At the HSE06 hybrid DFT level, a (100) slab of BaCaZnP2 (barium calcium zinc phosphide) in No. 36 (top layer BaCaZnP2, then BaCaZnP2, from the bulk band edges) shows an E_vac − E_VBM of 3.81 eV. According to HSE06 hybrid DFT, a (010) slab of Ca2PtO4 (calcium platinum oxide) in No. 55 (top layer Ca, then O, from the bulk band edges) has an E_vac − E_VBM of 4.87 eV. According to HSE06 hybrid DFT, a (010) slab of HgCdTe2 (mercury cadmium telluride) in No. 31 (top layer CdTe, then CdTe, from the bulk band edges) has an E_vac − E_VBM of 5.53 eV. According to HSE06 hybrid DFT, a (110) slab of BaAlF5 (barium aluminum pentafluoride) in No. 19 (top layer a half layer of F, then F, from the bulk band edges) has an E_vac − E_VBM of 10.42 eV. At the r²SCAN+rVV10 level, a (20-1) slab of NbBr4 (niobium(IV) bromide) in No. 12 (top layer 3 Br, then Br, from the bulk band edges) shows an E_vac − E_VBM of 6.37 eV. According to r2SCAN meta-GGA, an AsO7PZn2(010) slab in No. 8 (top layer Zn, then O, from the bulk band edges) has an E_vac − E_VBM of 7.00 eV. At the r2SCAN meta-GGA level, the (001) surface of Y3VO7 in C2221 (ending in Y over 3 O, from the bulk band edges) shows an E_vac − E_VBM of 4.17 eV. According to HSE06 hybrid DFT, a (101) slab of AgCuAl2Te4 (silver copper aluminum telluride) in No. 82 (top layer Cu, then Te, from the bulk band edges) has an E_vac − E_VBM of 5.48 eV. At the HSE06 hybrid DFT level, a GeTe6Ti(100) slab in No. 12 (top layer 2 Te, then 2 Te and Te, from the bulk band edges) shows an E_vac − E_VBM of 4.95 eV. According to HSE06 hybrid DFT, a MgO5Te2(110) slab in No. 60 (top layer O, then Mg, from the bulk band edges) has an E_vac − E_VBM of 6.54 eV. At the HSE06 hybrid DFT level, a Ruddlesden-Popper Ba2O4Zr(001) slab in No. 139 (top layer O, then Ba, from the bulk band edges) shows an E_vac − E_VBM of 4.61 eV. At the r2SCAN meta-GGA level, the (10-10) surface of K2GeF6 in P63mc (ending in half a plane of K over F, from the bulk band edges) shows an E_vac − E_VBM of 8.03 eV.